DFT results

Ta4Re2MoIr [Pmmm] by DFT (PBEsol) (remark: doubtful: the cell and its end members may not have kept one structure) => E_mix (ref. Ta4Mo3Ir and Ta4Re3Ir, both Pmmm) -17.06 meV per atom